Computed values

Crystal & Symmetry & Theory & E$_{surf}$ [J/m^2] \\
\hline
(1$\bar{1}$0) triclinic CsSbAsS$_{4}$ surface & P$\bar{1}$ & r2SCAN+rVV10 & 0.33 \\